Simulation summary

## tetragonal Ag1 Ca2 N1 Rh1 (P4/mmm), neutral V$_{Rh}$, periodic cell with 30 atoms
PBEsol+DMFT results
largest screened d-shell local moment in the paramagnetic phase: 0.149 μ_B
instantaneous d-shell moment (maximum over sites): 1.177 μ_B

## α-tin(II) oxide (P4/nmm), Ti$_{Sn}$, site fraction 1/16
PBEsol+DMFT results
largest screened d-shell local moment in the paramagnetic phase: 0.516 μ_B
instantaneous d-shell moment (maximum over sites): 1.281 μ_B

## tetragonal Ag8 Cr1 (I4/mmm)
PBEsol+DMFT results
largest screened d-shell local moment in the paramagnetic phase: 4.605 μ_B
instantaneous d-shell moment (maximum over sites): 4.650 μ_B

## tetragonal Al3 Sc4 Ti1 (P4/mmm), Lu$_{Sc}$, site fraction 1/16
PBEsol+DMFT results
largest screened d-shell local moment in the paramagnetic phase: 1.970 μ_B
instantaneous d-shell moment (maximum over sites): 2.344 μ_B

## trigonal Bi1 O6 Ru2 (P$\bar{3}$1m)
PBEsol+DMFT results
largest screened d-shell local moment in the paramagnetic phase: 1.499 μ_B
instantaneous d-shell moment (maximum over sites): 2.059 μ_B

## ScZrRuCo (P4mm), (110) surface, 4.5 Å film
PBEsol+DMFT results
largest screened d-shell local moment in the paramagnetic phase: 0.267 μ_B
instantaneous d-shell moment (maximum over sites): 1.470 μ_B
QP mass enhancement: 1.203

## 2H-tungsten(IV) selenide, Cu$_{W}$, site fraction 1/8
PBEsol+DMFT results
largest screened d-shell local moment in the paramagnetic phase: 0.000 μ_B
instantaneous d-shell moment (maximum over sites): 0.330 μ_B

## orthorhombic Ge1 Rh2 Si1 Sr1 (Cmme), As$_{Si}$, site fraction 1/6
PBEsol+DMFT results
largest screened d-shell local moment in the paramagnetic phase: 0.072 μ_B
instantaneous d-shell moment (maximum over sites): 1.145 μ_B

## orthorhombic Co2 In1 Y1(001) (Pmma), slab thickness = 7.1 Å
PBEsol+DMFT results
largest screened d-shell local moment in the paramagnetic phase: 0.637 μ_B
instantaneous d-shell moment (maximum over sites): 1.550 μ_B
QP mass enhancement: 1.828

## rhombohedral Ag2 Ni1 O2 (R$\bar{3}$m), N$_{O}$, N doping level: 12.5%
PBEsol+DMFT results
largest screened d-shell local moment in the paramagnetic phase: 1.606 μ_B
instantaneous d-shell moment (maximum over sites): 1.737 μ_B

## rhombohedral Cr2 Ge1 Se6 V1 (R3), Bi$_{Ge}$, site fraction 1/4
PBEsol+DMFT results
largest screened d-shell local moment in the paramagnetic phase: 3.315 μ_B
instantaneous d-shell moment (maximum over sites): 3.537 μ_B

## MnNiF6 (R-3), (11-20) surface, 9.9 Å film
PBEsol+DMFT results
largest screened d-shell local moment in the paramagnetic phase: 2.958 μ_B
instantaneous d-shell moment (maximum over sites): 3.079 μ_B

## monoclinic Co8 Cu2 Ni1 (C2/m)
PBEsol+DMFT results
largest screened d-shell local moment in the paramagnetic phase: 1.048 μ_B
instantaneous d-shell moment (maximum over sites): 1.677 μ_B
QP mass enhancement: 2.742

## hexagonal FeB$_4$ (iron tetraboride) (P6$_3$/mmc), (10$\bar{1}$0) facet, slab thickness = 4.9 Å
PBEsol+DMFT results
largest screened d-shell local moment in the paramagnetic phase: 1.929 μ_B
instantaneous d-shell moment (maximum over sites): 2.377 μ_B

## tetragonal Co1 Pd1 Pt2(110) (P4/mmm), slab thickness = 5.7 Å
PBEsol+DMFT results
largest screened d-shell local moment in the paramagnetic phase: 1.817 μ_B
instantaneous d-shell moment (maximum over sites): 2.000 μ_B

## β-wolfram, Fe$_{W}$ (12-fold site), site fraction 1/32
PBEsol+DMFT results
largest screened d-shell local moment in the paramagnetic phase: 0.952 μ_B
instantaneous d-shell moment (maximum over sites): 2.024 μ_B

## Ag2GaBO4 (I-4), Ni substituting for Ag (site 2 of 2), 25% Ni
PBEsol+DMFT results
largest screened d-shell local moment in the paramagnetic phase: 0.981 μ_B
instantaneous d-shell moment (maximum over sites): 1.024 μ_B

## triclinic Al8 Ir1 Rh2 (P1)
PBEsol+DMFT results
largest screened d-shell local moment in the paramagnetic phase: 0.037 μ_B
instantaneous d-shell moment (maximum over sites): 1.106 μ_B

## tetragonal Co2 Hf3 Rh1 (P4/mmm)
PBEsol+DMFT results
largest screened d-shell local moment in the paramagnetic phase: 0.540 μ_B
instantaneous d-shell moment (maximum over sites): 1.495 μ_B

## hexagonal Ge1 Mn2(10$\bar{1}$0) (P6$_3$/mmc), slab thickness = 7.1 Å
PBEsol+DMFT results
largest screened d-shell local moment in the paramagnetic phase: 3.658 μ_B
instantaneous d-shell moment (maximum over sites): 3.781 μ_B

## trigonal Cr4 Se8 Ti1 (P$\bar{3}$m1), Bi$_{Se}$ (4-fold site), site fraction 1/16
PBEsol+DMFT results
largest screened d-shell local moment in the paramagnetic phase: 3.352 μ_B
instantaneous d-shell moment (maximum over sites): 3.588 μ_B

## Ni6 Sc2 Si1, (0001) thin film, roughly 11 angstroms thick, using the ordered phase's crystallographic axes, outermost nickel atoms replaced by platinum
PBEsol+DMFT results
largest screened d-shell local moment in the paramagnetic phase: 0.033 μ_B
instantaneous d-shell moment (maximum over sites): 0.998 μ_B
QP mass enhancement: 1.117

## tetragonal Al1 Fe1 Ge1 (I4mm)
PBEsol+DMFT results
largest screened d-shell local moment in the paramagnetic phase: 0.720 μ_B
instantaneous d-shell moment (maximum over sites): 1.765 μ_B

## orthorhombic ordered KNi$_2$Te$_{0.5}$Se$_{1.5}$ (Amm2)
PBEsol+DMFT results
largest screened d-shell local moment in the paramagnetic phase: 0.201 μ_B
instantaneous d-shell moment (maximum over sites): 1.035 μ_B
QP mass enhancement: 1.673